Within r²SCAN, Th6Mn23-type Fe23Y6 in Fm-3m is found to have a computed E_gap of 0.00 eV.

PdNi2Hf2 in I4/mmm was studied in r²SCAN, where its V/N equals 15.6 Å3/atom.

orthorhombic calcium titanate in Pnma was studied in r2SCAN+U, where its formation energy per atom equals -3.46 eV/atom. Measurements on it find a formation enthalpy of -1661 kJ/mol (perovskite, 298.15 K).

Within r2SCAN+U, Li7W5O16 in P-1 is found to have a maximum on-site magnetic moment of 0.87 Bohr magnetons, a μ_0M_s of 0.11 T and a FM stabilisation energy against the most favourable competing order of -10 meV per magnetic atom.